Simulation summary

Task: estimate the DD-PBE0 on HSE06 geometries result for iridium in an interstitial position (Ir(i)) in wurtzite GaN in P63mc, no. 186 (charge 0, spin 1/2, about Cs symmetry, nucleus: Ga with 4 N at 1.88 to 1.96 Å, 3.63 Å from the atom with the most spin, mean of 2 alike) (remark: the isotropic part lacks core polarization).
Answer: ⁶⁹Ga isotropic hyperfine coupling 3.61 MHz and dipolar hyperfine coupling T(⁶⁹Ga) (A∥ = A_iso + 2T) 3.27 MHz